Calculated properties

Calculations on the H–H complex (Hᵢ–Hᵢ) in GaAs (charge 0, Cs but nearly D2d symmetry, local vibrational mode: the highest of 4, mainly a stretch of H-H) with r2SCAN meta-GGA yield a KE(H)/KE(mode) for one of the defect's two H atoms of 0.50, a proportion of the vibrational mode's kinetic energy carried by the other atom of the defect's H pair of 0.50 and a displacement angle θ relative to ⟨100⟩ (other H of the two in the defect) of 7 degrees.
With r2SCAN meta-GGA, we obtain for wurtzite AlN with Lu on 16.7% of the cation sites (stress-free, one quasi-random Al40Lu8N48 cell, single domain) (remark: not checked against measurements) an elastic modulus C11 of 334 GPa, an elastic modulus C12 of 139 GPa, an elastic modulus C13 of 120 GPa, an elastic modulus C33 of 291 GPa and an elastic modulus C44 of 104 GPa.
With GGA-PBEsol, we obtain for interstitial F in ZnO (in the lowest-lying minimum on its diffusion path) (remark: a rival form or path lies close; not checked against measurements) a relaxation volume at charge -1, Fermi level at the top of the valence band of 5.7 Å3 and a V_rel (q = -1, EF = CBM) of 4.1 Å3.
Calculations on Hf(HBr)NBr* → HfNBr* + HBr* on Hf/N-terminated HfN(100) with r²SCAN+rVV10//rev-vdW-DF2 (remark: the same calculation in rev-vdW-DF2 missed its lab check; the program warned about an electronic state; freeing the products takes more than this barrier; a reactant or product has no intact minimum; further bonds break past the saddle) yield an activation energy from the adsorbed reactant of 0.18 eV.